DFT results

Formula	Space group	System	Method	Remark	Formation energy with the Fermi level at midgap [eV]
Pb₂SmAl₃O₈	Pn-3m	Bi_Pb, optimal growth conditions for forming the defect	r2SCAN with HSE06 band edges	further charges may be stable; The perfect crystal gains by a distortion that a defect or a carrier set off in another calculation, so it is probably unstable at 0 K, and these numbers are for the undistorted form	0.16
Y₆WO₁₂	R-3	V_O, 18f site at (0.03, 0.22, 0.4), most favorable growth conditions for the defect	r2SCAN with HSE06 band edges	further charges may be stable	-0.15